{"compound": "(101) face of alpha-cristobalite SiO₂ carrying 4.9 hydroxyls per square nanometre as single silanols", "system": "Sr atom (in C10H15Sr; bonded to 5 C, and to 4 O of the surface) of reacted Sr(C5Me5)2 (split into C10H15Sr (on O) and C10H16 (with H from the slab, with no bond to the surface)), at a coverage of 0.61/nm²", "method": "HSE06 ΔSCF on r²SCAN+rVV10 geometries", "remark": "not checked against measurements; other products may be lower", "core-level Sr 3d5/2 binding-energy shift (relative to Sr bonded to 10 C in gaseous Sr(C5Me5)2) [eV]": -0.22}